Simulation summary

At the rev-vdW-DF2 level, the band of the Mo-Cl stretch of Cl bonded to Mo (one mode per cell) at the reacting site after the step MoO2Cl2 → MoO2Cl* + Cl* on (-111)-oriented monoclinic ZrO2 with a bare surface (simulation cell of 1.3 nm²) (remark: the product may have lower forms) shows a mean length of the stretching bonds of 2.261 Å.
At the rev-vdW-DF2 level, the band of the bend of CH bonded to two C and Ru (the 5th highest in wavenumber of 5 such; one mode per cell) at the reacting site after the step RuCp2 → C10H9Ru* + H* (RuCp2 dissociates at a C-H bond of a ring) on O/Ru(0001) at θ = 1/4 ML, hcp hollow sites, (2×2) (simulation cell of 1.0 nm²) (remark: such values missed their lab check in r2SCAN+rVV10; the product may have lower forms) shows a harmonic wavenumber of 784 cm-1.
At the PBEsol on r²SCAN geometries level, vacancy-assisted Ca migration in AlRh (Pm-3m, No. 221) (substitutional on the Al site, paired with an Al vacancy, chemical potentials limited by the elemental phases or spontaneous vacancy formation, competing compounds neglected) (remark: the same calculation in r2SCAN missed its lab check; an upper bound; diffusion in real samples may be far faster) shows an activation energy of diffusion with equilibrium vacancies (Rh-rich) of 2.09 eV and an activation energy of diffusion with equilibrium vacancies (Al-rich) of 4.03 eV.
At the HISS level, the N dopant at the O site of amorphous Ga-Zn-O with cation ratio Ga:Zn = 1:1 (at an O site with original bond lengths of 1.85 and 1.89 Å (Ga–O) and 1.97 Å (Zn–O), EF at the CBM, relative to ½N2 and ½O2) (remark: a learned potential made the glass; not checked against measurements, and a related check on crystals missed; a single hole may be bound too weakly; one site in one model) shows a formation energy (charge 0) of 4.76 eV.
At the hybrid DFT (HSE06) level, substitutional Cd (Cd(Ge)) in diamond-cubic Ge (Fd-3m, No. 227) (at the measured lattice, charge -1, spin 1/2, about Cs symmetry, nucleus: Cd with 4 Ge at 2.51 to 2.58 Å, part of the defect, 2.58 Å from the atom with the most spin) (remark: probably depends on the cell's size; sensitive to the k-mesh; rough, as it's sensitive to the k-mesh; the isotropic part lacks core polarization) shows a principal ¹¹¹Cd hyperfine value (smallest in size) of -4.03 MHz, a principal ¹¹¹Cd hyperfine value (middle in size) of 144 MHz and a principal ¹¹¹Cd hyperfine value (largest in size) of 148 MHz.
At the r²SCAN on r²SCAN+rVV10 geometries level, intact adsorbed pyridine on clean (1-102)-oriented α-Al2O3 surface (adsorbate coverage of 0.82 per nm²) shows a shift of the vacuum level by the adsorbate (relative to the adsorbate-free surface) of -1.14 eV.
According to hybrid DFT (HSE06), an O vacancy decorated with 2 H atoms in the interfacial region of orthorhombic HfO2(100) on amorphous SiO2 (located 0.3 Å inside the orthorhombic HfO2 layer from interface 1) (remark: one site in one model; the passivant doesn't stay bonded at the defect; its depth differs with its charge; this method missed its lab check) has an isotropic Hf-177 hyperfine coupling of the atom with the most spin (charge state +3) of 248.9 MHz.
According to ωB97M-V//r²SCAN+rVV10, the reaction Mg* + N2H4(g) → Mg(N2H4)* at a top Mg atom (originally bonded to 5 F) on MgF2(110) (1.58 nm² cell) (remark: not checked against measurements) has a reaction energy of the ligand's uptake of -2.09 eV.
At the r²SCAN on HSE06 geometries level, Rh incorporated on the Si sublattice (Rh(Si)) in zinc-blende CSi (3C polytype, charge 0, spin 1/2, about C3v symmetry, nucleus: C with 4 Si at 1.89 Å, 5.68 Å from the atom with the most spin) shows a net spin on the atom (in its Voronoi cell) of 0.002 electrons.
At the DD-RSH-CAM level, K on Al's site in MgAl2O4 spinel (Fd-3m) (remark: the host's gap may be too wide) shows a transition level above valence band (-1/-2) of 3.47 eV and a transition level below conduction band (-1/-2) of 5.76 eV.
According to DFT (r2SCAN), the recoil ejection of Cl from the surface of a-InGaZnO4 dosed with 1.7 HCl per nm², starting from the bare surface (outward normal impulse on the chlorine atom, bound to 1 surface gallium atom and recessed 0.61 Å from the highest atom, 1.16 nm² simulation cell at 0 K) (remark: not checked against measurements; a learned potential made the glass) has a frozen-atom removal energy (to take neutral Cl far away with every atom frozen) of 4.35 eV.
At the hybrid DFT (HSE06) level, interstitial H close to the interfaces between SiO2 and both polar basal faces of 4H-SiC (model 3) (1.2 Å into a-SiO2 from interface 1 (Si-face 4H-SiC(0001)/SiO2), coordinated by 1 C in charge state +1, by 1 Si in charge state -1) (remark: one site in one model; this method missed its lab check) shows an isotropic Si-29 hyperfine coupling of the atom with the most spin (charge state 0) of -645.6 MHz.
At the DD-RSH-CAM level, K on Zr's site in HfZrO4 (P-1) (an ordered alloy) (remark: a further charge may be stable) shows a highest stable charge of 1 e and a lowest stable charge of -3 e.
According to DFT (r2SCAN), a Ga atom (bonded to 4 O at 1.78 to 1.97 Å) in amorphous In-Ga-O with In:Ga = 1:2 (defect-free, melt-quenched sample 8) (remark: such values missed their lab check; a learned potential made the glass) has a quadrupole coupling C_Q of ⁷¹Ga of -29.2 MHz and a field-gradient asymmetry η of 0.11.
At the HSE06 on r²SCAN geometries level, an O atom (bonded to 1 In and 3 Zn at 1.99 to 2.11 Å) in amorphous In-Zn-O with In:Zn = 1:2 (defect-free, melt-quenched sample 4) (remark: such values missed their lab check; a learned potential made the glass; the sign means little, as η is near 1) shows a quadrupole coupling C_Q of ¹⁷O of -2.80 MHz.
At the r²SCAN+rVV10 level, an isolated TiO2(110) slab of 4 cation planes built from the α-PbO2-like Pbcn phase (3 adsorbed H2O per face per 35 Å² surface unit cell, indices based on a 4.5 × 5.5 × 4.9 Å unit cell) (remark: not checked against measurements; some molecules are loosely bound and turn easily; sensitive to the arrangement of H; the k-mesh can miss a band edge) shows an electron affinity (from the bulk band edge, face with the higher vacuum level) of 4.19 eV and an electron affinity (from the bulk band edge, face with the lower vacuum level) of 3.78 eV.
According to PBE0-D3(BJ) on a saddle from the learned potential OrbMol-v2, the gas-phase ligand exchange Ir(Me-amd)(CO)2 + Al(CH3)3 → Ir(CH3)(CO)2 + Al(Me-amd)(CH3)2 (Me-amd: N,N'-dimethylacetamidinate) (remark: not checked against measurements; DFT didn't confirm this saddle) has a transition-state electronic energy relative to the separated reactants (singlet path, step 2 of 2) of -140.9 kJ/mol.
At the HSE06 on r²SCAN geometries level, a Ga atom (bonded to 4 O; 3.16 Å from the defect) at an O vacancy holding one H (charge +1; as H on metal; the missing O was bonded to 2 Ga and 1 Zn; nearest metals Ga at 1.6 Å, Zn at 2.3 Å, Ga at 2.8 Å, Ga at 2.8 Å and Ga at 3.2 Å) in amorphous Ga-Zn oxide (Ga:Zn = 5:1) (remark: such values missed their lab check; a learned potential made the glass) shows a quadrupole coupling C_Q of ⁷¹Ga of -11.8 MHz.
At the HSE06 on r²SCAN geometries level, an O atom (bonded to 2 In and 1 Ga; 2.80 Å from the defect) at interstitial H (charge -1; as H on metal; nearest metals Zn at 1.6 Å, In at 2.0 Å, In at 2.7 Å, Ga at 3.1 Å and In at 3.4 Å) in amorphous multicomponent oxide with In, Ga and Zn cations in a mole ratio of 3:1:1 (remark: such values missed their lab check; a learned potential made the glass; usually not the lowest form at this charge) shows a quadrupole coupling C_Q of ¹⁷O of 5.33 MHz.
According to RPBE + harmonic transition-state theory on rescaled rev-vdW-DF2 geometries and vibrations, inward diffusion of N at the Sc-terminated ScSi(010) surface (axes c < a < b, 1.7 N atoms/nm², from its most stable site on the surface to that up to 2.15 Å deep) (remark: not checked against measurements; run without spin, though it may be magnetic) has a log10 of the rate constant in s⁻¹ (200 °C) of -5.3, a log10 of the rate constant in s⁻¹ (300 °C) of -2.1 and a log10 of the rate constant in s⁻¹ (400 °C) of 0.1.
At the r²SCAN on r²SCAN+rVV10 geometries level, one H2O molecule in amorphous Na2Si2O5 (at one cell's lowest site, centred 1.42 Å from the nearest atom of the undisturbed glass, closest contact H to O 1.56 Å) (remark: not checked against measurements; a learned potential made the glass; bonds of the glass change; for the intact gas, which may also react with the glass) shows a solution energy (from the free gas, negative if bound) of -1.21 eV.
At the HSE06 (partly with r²SCAN force constants) + T-matrix level, Cu in an interstitial position (Cu(i)) in diamond cubic Si (Fd-3m, No. 227) (charge state +1) (remark: not checked against measurements) shows a lowest resonant phonon-scattering frequency (sharp or broad, from the scattering phase shifts) of 2.1 THz.
According to LAK on r²SCAN geometries, a Zn atom (neighbours O at 1.88, 1.88 and 1.90 Å; nearest metal Zn at 2.63 Å; 2.14 Å from the defect) at an O vacancy (charge +2; the missing O was bonded to 2 In and 2 Zn; nearest metals Zn at 2.1 Å, In at 2.2 Å, In at 2.6 Å, Zn at 2.8 Å and Zn at 3.1 Å) in amorphous multicomponent oxide with In, Ga and Zn cations in a mole ratio of 5:1:6 (remark: such values missed their lab check; a learned potential made the glass) has a quadrupole coupling C_Q of ⁶⁷Zn of 58.4 MHz and a field-gradient asymmetry η of 0.09.
According to DFT (r2SCAN), Al on B's site next to C on B's site in h-BN (P63/mmc) (at the measured lattice, charge +1) (remark: such values missed their lab check, which had only other elements) has an initial-state B 1s binding-energy shift from the perfect crystal (one atom 2.2 Å from the defect's centre) of 1.23 eV, an initial-state B 1s binding-energy shift from the perfect crystal (one atom 2.3 Å from the defect's centre) of 0.99 eV, an initial-state B 1s binding-energy shift from the perfect crystal (one atom 2.8 Å from the defect's centre) of 1.45 eV, an initial-state B 1s binding-energy shift from the perfect crystal (one atom 3.3 Å from the defect's centre) of 1.24 eV, an initial-state B 1s binding-energy shift from the perfect crystal (mean over 2 atoms 3.4 Å from the defect's centre, the 3rd highest in value of 3 sorts there) of 0.40 eV and an initial-state B 1s binding-energy shift from the perfect crystal (one atom 3.4 Å from the defect's centre, the 2nd highest in value of 3 sorts there) of 1.29 eV.